Computed values

The recoil ejection of H from the surface of Si(100)-(2×1), with one H on each dimer atom (kick along the outward normal to the H atom, which has 1 H-Si bond to the surface and is outermost, 1.18 nm² cell at 0 K) was studied in r2SCAN+rVV10 on r2SCAN geometries (remark: the same calculation in r2SCAN missed its lab check on differences between elements' cohesive energies), where its frozen-atom removal energy (to take neutral H far away with every atom frozen) equals 3.52 eV.